Hf substituted for one Ta atom 0.6 Å beneath the N-terminated (10-11) surface of ε-TaN
functional: r2SCAN+rVV10 on rescaled rev-vdW-DF2 geometries
remark: the same calculation in rev-vdW-DF2 missed its lab check on pure metals
reaction energy ΔE for host + Hf(s) → Hf-substituted host + Ta(s): -1.48 eV
segregation energy E_seg with respect to the same type of site at a depth of 3.7 Å (negative if this site is favoured): -0.12 eV